First-principles data

free-standing (1̄11) slab of monoclinic (P21/c) Hf₀.₅Zr₀.₅O₂ with 6 cation layers, Hf and Zr in alternate planes, bare, doped with 1 Ta for Hf and 1 N for O per 44 Å² cell, dopants in the outermost cation layer by PBEsol on r2SCAN+rVV10 geometries (remark: the same calculation in r2SCAN+rVV10 missed its lab check) => segregation energy from the film center, negative if favorable -0.419 eV per Ta